First-principles data

We ran r²SCAN+rVV10 on AgMoAsS (No. 186) and found that its average volume per atom is 18.6 Å^3/atom.